Calculated properties

monoclinic Au$_{6}$RuHf$_{2}$ (space group C2/m, no. 12) by r2SCAN+SOC (remark: doubtful: it includes the strain energy of another functional's geometry) → E$_{form}$ -0.4 eV/atom